Calculated properties

Zr₂Ti₃Si₄(0 1 0) surface [P2₁/c], film thickness 13.5 Å
functional: DFT-LDA
remark: doubtful: it includes the strain energy of another functional's geometry
surface energy: 2.8 J/m²

BaMo₃Se₃(101̄0) surface [P6₃/m], film thickness 7.7 Å
functional: r²SCAN+D3(BJ)-ATM
remark: doubtful: it includes the strain energy of another functional's geometry
surface energy: 0.5 J/m²

La₃Rh₂In₃(0 1 0) surface [C2/m], film thickness 9.6 Å
functional: GGA-PBEsol
surface energy: 1.2 J/m²

Zr5Cu2Al [I4/mmm], (100) surface, 4.3 Å film
functional: HSE
remark: doubtful: it includes the strain energy of another functional's geometry
surface energy: 1.5 J/m²

SnGeO4 [I41md], (100) surface, 9.8 Å film
functional: TM
remark: doubtful: it includes the strain energy of another functional's geometry
surface energy: 1.2 J/m²

Sc₂IrPt(1 1 0) surface [P4/mmm], film thickness 4.5 Å
functional: r²SCAN+SOC
remark: doubtful: it includes the strain energy of another functional's geometry
surface energy: 1.5 J/m²

MnFe₂Ni₂(0001) surface [R3̄m], film thickness 4.0 Å
functional: MEAM (force field)
surface energy: 2.2 J/m²

TaPt2 [I4/mmm], (001) surface, 12.6 Å film
functional: GGA-PBEsol
surface energy: 2.5 J/m²

Sc₃Pd₂Cu(1 1 0) surface [P4/mmm], film thickness 6.9 Å
functional: HSE
remark: doubtful: it includes the strain energy of another functional's geometry
surface energy: 1.3 J/m²

CsCl-type LuCd [Pm-3m], (110) surface, 12.8 Å film
functional: r²SCAN
surface energy: 1.2 J/m²

In₄AlP₂Sb₃(0 1 0) surface [Cm], film thickness 8.7 Å
functional: r²SCAN
surface energy: 0.5 J/m²

Y2PdGa2 [C2/m], (010) surface, 8.6 Å film
functional: PET-OMat-S (machine-learned potential)
surface energy: 1.2 J/m²

Cs₂BaCd₂Se₄(0 1 0) surface [C2/m], film thickness 6.7 Å
functional: r²SCAN
surface energy: 0.5 J/m²

Ru₂Ir(101̄0) surface [P3̄m1], film thickness 9.4 Å
functional: DFT-LDA
surface energy: 3.7 J/m²

NiAu2 [C2/m], (001) surface, 6.7 Å film
functional: GGA-PBEsol
surface energy: 1.2 J/m²

Pt2AgTe3 [P-3m1], (0001) surface, 10.3 Å film
functional: MS-PBEl
remark: doubtful: it includes the strain energy of another functional's geometry
surface energy: 0.1 J/m²